Al2GeS [I-42d], -1.5% biaxial strain in the (110) plane by PBE0+SOC => cell volume per atom 21 A^3/atom